Simulation summary

molybdenum (Im-3m), (100) cleavage through a layer of substitutional Zr on Mo sites, 1 Zr per 4 primitive in-plane unit cells (planar density 2.52 × 10¹⁴ cm⁻²), electrically neutral cell, fracture plane between layers initially 1.58 Å apart by r²SCAN (remark: this method missed its lab check; r2SCAN probably overstates the clean faces' magnetism) => relaxed ΔW$_{sep}$ per Zr atom (bulk-to-surface E$_{seg}$, negative if embrittling) -1.13 eV, relative change in relaxed cleavage energy compared with the pristine crystal -6.7 %